C in Fd-3m, perfect screw dislocation, Burgers vector 1/2⟨110⟩, line along ⟨110⟩, lowest core structure found, dipole array with cores 10 Å apart by dielectric-dependent r²SCAN hybrid on r²SCAN geometries (remark: the same calculation in HSE06 missed its lab check) => highest occupied level relative to the bulk VBM (bulk band gap 5.59 eV) 0.03 eV, LUMO energy above the bulk valence-band edge, with a bulk bandgap of 5.59 eV 4.90 eV
Zr2Si in No. 140, silicon on the zirconium site (SiZr) by r²SCAN + dilute-defect thermodynamics (remark: not checked against measurements; uses lower magnetic states in which it wasn't relaxed) => effective defect formation energy E_f,eff from the local Arrhenius slope of concentration at 300 °C, stoichiometric compound 2.51 eV, effective defect formation energy E_f,eff from the local Arrhenius slope of concentration at 300 °C, off-stoichiometric with 0.2 at.% excess Si 0.00 eV, effective defect formation energy E_f,eff from the local Arrhenius slope of concentration at 300 °C, off-stoichiometric with 0.2 at.% excess Zr 5.98 eV